Simulation summary

| crystal | space group | system | method | remark | hole effective mass mh* harmonically averaged over directions [mₑ] |
|---|---|---|---|---|---|
| strontium yttrium oxide | Fd-3m | - | LDA (VWN) | - | 1.536 |
| NiV2F12 | P-1 | 2D sheet, number of layers: 2 | LDA+U | doubtful | 4.934 |